DFT results

At the r2SCAN molecular dynamics level, the Ga primary knock-on atom (PKA) in hexagonal gallium mononitride (P63mc) (wurtzite, coordinated by 4 N, 192-atom supercell at 0 K, recoil direction about 3° from [0001] and 3° from the direction to a bonded neighbor, impact parameter 0.1 Å with the N atom 1.9 Å ahead) shows a greatest kinetic energy of any other atom (after a recoil of 11.9 eV) of 4.0 eV, a greatest kinetic energy of any other atom (after a recoil of 14.3 eV) of 4.9 eV, a greatest kinetic energy of any other atom (after a recoil of 17.2 eV) of 6.2 eV, a greatest kinetic energy of any other atom (after a recoil of 20.6 eV) of 7.7 eV, a greatest kinetic energy of any other atom (after a recoil of 24.8 eV) of 9.6 eV and a greatest kinetic energy of any other atom (after a recoil of 29.7 eV) of 11.9 eV.